Simulation summary

Compound  Symmetry  Functional  Atomic volume [Å3/atom]
GaInTe<sub>5</sub>  I-4  PET-OMAD-S (machine-learned potential)  31.6
MnV<sub>3</sub>  Cmmm  AM05  12.2